Relaxed structures from a DFT study of Si2Cl6 adsorbed on Ni/Si-terminated NiSi(111) precovered with 1.7 CH2CHCH2 per nm²

They can include metastable forms and reference structures, such as a clean host or a free molecule. Learned potentials proposed many of the starting structures, and made any amorphous part.

A slab (C6Cl6H10Ni42Si50), relaxed in rev-vdW-DF2 with the first 51 atoms held:
114
Lattice="12.2077 0 0 -3.6401 9.4845 0 0 0 27.5" pbc="T T F"
Si 10.925 0.632 6
Si 5.643 3.794 6
Si 0.36 6.955 6
Ni 10.224 2.833 6.214
Ni 4.942 5.995 6.214
Ni -0.341 9.156 6.214
Si 5.426 0.475 6.349
Si 0.144 3.637 6.349
Si 7.069 6.798 6.349
Si 1.746 1.488 6.425
Si 8.671 4.65 6.425
Si 3.389 7.811 6.425
Ni 3.874 2.291 6.56
Ni -1.409 5.453 6.56
Ni 5.516 8.614 6.56
Si 8.455 1.331 6.774
Si 3.172 4.492 6.774
Si -2.11 7.654 6.774
Ni 6.365 2.25 7.511
Ni 1.083 5.412 7.511
Ni 8.008 8.573 7.511
Ni -0.119 1.743 7.78
Ni 6.806 4.905 7.78
Ni 1.523 8.066 7.78
Si 9.998 2.662 8.517
Si 4.716 5.824 8.517
Si -0.567 8.985 8.517
Ni 2.372 1.702 8.731
Ni 9.297 4.863 8.731
Ni 4.015 8.025 8.731
Si 6.102 0.357 8.942
Si 4.499 2.505 8.866
Si 0.82 3.518 8.942
Si -0.783 5.667 8.866
Si 7.745 6.68 8.942
Si 6.142 8.828 8.866
Ni 8.229 1.16 9.077
Ni 2.947 4.321 9.077
Ni -2.336 7.483 9.077
Si 0.603 0.2 9.291
Si 7.528 3.361 9.291
Si 2.246 6.522 9.291
Ni 10.721 1.119 10.028
Ni 5.438 4.28 10.028
Ni 0.156 7.441 10.028
Ni 4.236 0.612 10.296
Ni -1.046 3.773 10.296
Ni 5.879 6.934 10.296
Si 2.147 1.531 11.033
Si 9.072 4.692 11.033
Si 3.789 7.854 11.033
Ni 6.722 0.581 11.232
Ni 8.365 6.886 11.237
Ni 1.446 3.742 11.27
Si 8.851 1.339 11.426
Si 3.596 4.5 11.429
Si -0.108 5.545 11.423
Si -1.712 7.659 11.43
Si 5.199 2.374 11.498
Si 6.833 8.696 11.474
Ni 0.419 0.014 11.574
Ni 7.328 3.18 11.597
Ni 2.039 6.325 11.574
Si -0.292 2.235 11.715
Si 1.376 8.557 11.728
Si 6.6 5.394 11.771
Ni 4.485 6.304 12.547
Ni 9.723 3.093 12.598
Ni -0.785 9.404 12.583
Ni 3.299 2.58 12.843
Ni -1.978 5.746 12.818
Ni 4.952 8.947 12.853
Si 6.564 0.314 13.646
Ni 0.477 5.571 13.632
Si 8.225 6.549 13.631
Ni 5.792 2.544 13.733
Si 1.239 3.353 13.656
Ni 7.529 8.841 13.684
Ni -0.536 1.874 13.842
Si 2.585 6.262 13.944
Ni 1.248 8.111 13.861
Si 1.081 0.381 14.036
Si 7.928 3.564 14.05
Si 4.218 4.357 14.023
Ni 6.339 5.119 13.95
Si -0.917 7.402 14.033
Si 9.591 1.088 14.112
Si 4.187 0.898 14.241
Si 5.914 7.322 14.152
Si -1.18 4.087 14.256
C 1.943 0.023 15.764
C 8.965 1.699 15.837
C 8.798 3.225 15.786
C -1.531 7.979 15.775
C 3.27 0.779 15.929
C 10.118 3.998 15.947
H -2.488 7.489 16.014
H 8.008 1.213 16.083
H 3.081 1.819 16.24
H 9.917 5.038 16.256
H 1.231 0.345 16.547
H -0.784 7.658 16.525
H 9.708 1.394 16.598
H 8.077 3.565 16.551
H 3.903 0.309 16.703
H 10.754 3.538 16.725
Cl 3.868 7.772 16.97
Cl 2.32 4.375 17.468
Cl 5.437 3.165 17.732
Cl 6.923 6.672 17.838
Si 4.94 6.705 18.36
Si 4.089 4.501 18.502
Cl 4.748 7.634 20.176
Cl 3.746 4.031 20.466

A slab (C6Cl6H10Ni42Si50), relaxed in rev-vdW-DF2 with the first 51 atoms held:
114
Lattice="12.2077 0 0 -3.6401 9.4845 0 0 0 27.5" pbc="T T F"
Si 10.925 0.632 6
Si 5.643 3.794 6
Si 0.36 6.955 6
Ni 10.224 2.833 6.214
Ni 4.942 5.995 6.214
Ni -0.341 9.156 6.214
Si 5.426 0.475 6.349
Si 0.144 3.637 6.349
Si 7.069 6.798 6.349
Si 1.746 1.488 6.425
Si 8.671 4.65 6.425
Si 3.389 7.811 6.425
Ni 3.874 2.291 6.56
Ni -1.409 5.453 6.56
Ni 5.516 8.614 6.56
Si 8.455 1.331 6.774
Si 3.172 4.492 6.774
Si -2.11 7.654 6.774
Ni 6.365 2.25 7.511
Ni 1.083 5.412 7.511
Ni 8.008 8.573 7.511
Ni -0.119 1.743 7.78
Ni 6.806 4.905 7.78
Ni 1.523 8.066 7.78
Si 9.998 2.662 8.517
Si 4.716 5.824 8.517
Si -0.567 8.985 8.517
Ni 2.372 1.702 8.731
Ni 9.297 4.863 8.731
Ni 4.015 8.025 8.731
Si 6.102 0.357 8.942
Si 4.499 2.505 8.866
Si 0.82 3.518 8.942
Si -0.783 5.667 8.866
Si 7.745 6.68 8.942
Si 6.142 8.828 8.866
Ni 8.229 1.16 9.077
Ni 2.947 4.321 9.077
Ni -2.336 7.483 9.077
Si 0.603 0.2 9.291
Si 7.528 3.361 9.291
Si 2.246 6.522 9.291
Ni 10.721 1.119 10.028
Ni 5.438 4.28 10.028
Ni 0.156 7.441 10.028
Ni 4.236 0.612 10.296
Ni -1.046 3.773 10.296
Ni 5.879 6.934 10.296
Si 2.147 1.531 11.033
Si 9.072 4.692 11.033
Si 3.789 7.854 11.033
Ni 6.723 0.581 11.23
Ni 8.366 6.885 11.235
Ni 1.447 3.741 11.263
Si 8.852 1.337 11.426
Si 3.596 4.502 11.43
Si -0.109 5.546 11.423
Si -1.711 7.661 11.43
Si 5.198 2.374 11.496
Si 6.835 8.694 11.48
Ni 0.419 0.015 11.575
Ni 7.328 3.18 11.595
Ni 2.04 6.325 11.574
Si -0.292 2.235 11.714
Si 1.376 8.557 11.727
Si 6.598 5.395 11.773
Ni 9.723 3.094 12.597
Ni 4.485 6.305 12.555
Ni -0.785 9.406 12.584
Ni 3.297 2.58 12.842
Ni -1.981 5.75 12.817
Ni 4.954 8.945 12.856
Si 6.564 0.313 13.642
Si 1.234 3.359 13.642
Ni 0.471 5.576 13.632
Si 8.22 6.551 13.628
Ni 5.791 2.546 13.73
Ni 7.535 8.845 13.689
Ni -0.535 1.879 13.843
Si 2.581 6.261 13.945
Ni 1.245 8.111 13.858
Si 1.091 0.397 14.043
Si 7.923 3.561 14.046
Si 4.216 4.353 14.024
Ni 6.339 5.123 13.952
Si -0.924 7.408 14.034
Si 9.593 1.088 14.109
Si 4.195 0.898 14.237
Si 5.914 7.329 14.176
Si -1.188 4.091 14.259
C 1.959 0.037 15.77
C 8.964 1.695 15.833
C 8.787 3.22 15.782
C -1.535 7.99 15.776
C 3.301 0.769 15.934
C 10.103 3.999 15.948
H -2.498 7.51 16.014
H 8.01 1.203 16.079
H 3.142 1.806 16.274
H 9.898 5.039 16.255
H 8.061 3.552 16.547
H -0.792 7.656 16.524
H 1.255 0.365 16.557
H 9.709 1.395 16.594
H 3.938 0.267 16.685
H 10.737 3.543 16.728
Cl 3.709 7.755 17.061
Cl 1.522 3.982 17.205
Cl 5.407 4.958 17.811
Si 3.994 6.287 18.465
Si 1.973 5.156 18.823
Cl 0.467 6.522 19.098
Cl 4.602 7.145 20.223
Cl 2.144 3.975 20.489

A slab (C6Cl6H10Ni42Si50), relaxed in rev-vdW-DF2 with the first 51 atoms held:
114
Lattice="12.2077 0 0 -3.6401 9.4845 0 0 0 27.5" pbc="T T F"
Si 10.925 0.632 6
Si 5.643 3.794 6
Si 0.36 6.955 6
Ni 10.224 2.833 6.214
Ni 4.942 5.995 6.214
Ni -0.341 9.156 6.214
Si 5.426 0.475 6.349
Si 0.144 3.637 6.349
Si 7.069 6.798 6.349
Si 1.746 1.488 6.425
Si 8.671 4.65 6.425
Si 3.389 7.811 6.425
Ni 3.874 2.291 6.56
Ni -1.409 5.453 6.56
Ni 5.516 8.614 6.56
Si 8.455 1.331 6.774
Si 3.172 4.492 6.774
Si -2.11 7.654 6.774
Ni 6.365 2.25 7.511
Ni 1.083 5.412 7.511
Ni 8.008 8.573 7.511
Ni -0.119 1.743 7.78
Ni 6.806 4.905 7.78
Ni 1.523 8.066 7.78
Si 9.998 2.662 8.517
Si 4.716 5.824 8.517
Si -0.567 8.985 8.517
Ni 2.372 1.702 8.731
Ni 9.297 4.863 8.731
Ni 4.015 8.025 8.731
Si 6.102 0.357 8.942
Si 4.499 2.505 8.866
Si 0.82 3.518 8.942
Si -0.783 5.667 8.866
Si 7.745 6.68 8.942
Si 6.142 8.828 8.866
Ni 8.229 1.16 9.077
Ni 2.947 4.321 9.077
Ni -2.336 7.483 9.077
Si 0.603 0.2 9.291
Si 7.528 3.361 9.291
Si 2.246 6.522 9.291
Ni 10.721 1.119 10.028
Ni 5.438 4.28 10.028
Ni 0.156 7.441 10.028
Ni 4.236 0.612 10.296
Ni -1.046 3.773 10.296
Ni 5.879 6.934 10.296
Si 2.147 1.531 11.033
Si 9.072 4.692 11.033
Si 3.789 7.854 11.033
Ni 6.722 0.581 11.231
Ni 8.366 6.887 11.238
Ni 1.446 3.741 11.267
Si 8.852 1.339 11.425
Si 3.595 4.5 11.425
Si -0.108 5.546 11.425
Si -1.711 7.66 11.431
Si 5.199 2.374 11.496
Si 6.834 8.696 11.473
Ni 0.42 0.015 11.572
Ni 7.328 3.18 11.596
Ni 2.039 6.326 11.577
Si -0.292 2.235 11.714
Si 1.376 8.557 11.728
Si 6.6 5.395 11.771
Ni 9.722 3.093 12.599
Ni 4.483 6.303 12.551
Ni -0.784 9.406 12.585
Ni 3.297 2.579 12.839
Ni -1.979 5.75 12.819
Ni 4.953 8.946 12.853
Si 6.565 0.316 13.645
Ni 0.474 5.575 13.635
Si 8.223 6.55 13.633
Ni 5.792 2.545 13.733
Si 1.237 3.357 13.652
Ni 7.532 8.842 13.68
Ni -0.536 1.877 13.842
Ni 6.34 5.118 13.949
Ni 1.249 8.114 13.862
Si 1.083 0.387 14.037
Si 4.217 4.353 14.013
Si 2.582 6.261 13.952
Si -0.918 7.409 14.034
Si 9.592 1.086 14.111
Si 7.926 3.559 14.052
Si 4.189 0.902 14.243
Si 5.913 7.322 14.156
Si -1.184 4.089 14.257
C 1.946 0.036 15.767
C 8.972 1.695 15.839
C 8.797 3.22 15.787
C -1.525 7.992 15.778
C 3.273 0.796 15.932
C 10.114 3.998 15.948
H -2.479 7.499 16.021
H 8.019 1.204 16.09
H 3.086 1.838 16.242
H 9.909 5.038 16.255
H 1.234 0.356 16.55
H -0.775 7.671 16.526
H 9.72 1.396 16.595
H 8.075 3.553 16.553
H 3.906 0.326 16.707
H 10.752 3.542 16.726
Cl 3.738 7.835 16.979
Cl 5.345 4.063 17.577
Cl 7.027 7.948 17.675
Si 5.162 7.549 18.433
Si 5.06 5.326 19.163
Cl 3.212 4.987 19.982
Cl 4.788 8.815 20.001
Cl 6.514 5.008 20.573
